Computed values

When orthorhombic V<sub>3</sub>C (Cmcm) (start: PBEsol) is calculated with G0W0@PBEsol, the PBEsol+G0W0 quasiparticle lifetime of electrons 2 eV above the Fermi level is 6.8 fs, the inelastic mean free path λ for electrons at 2 eV from one-shot GW with a PBEsol starting point is 1.3 nm, the inelastic lifetime τ of 2 eV holes from PBEsol-based G0W0 is 4.3 fs, the hole IMFP at 2 eV from PBEsol-based G0W0 is 0.7 nm and the inelastic mean free path λ for electrons at 5 eV from one-shot GW with a PBEsol starting point is 0.3 nm.
When tetragonal PtMg<sub>2</sub>O<sub>4</sub> (210) (P4<sub>3</sub>22) is calculated with r2SCAN+rVV10, the surface energy is 2.01 J/m².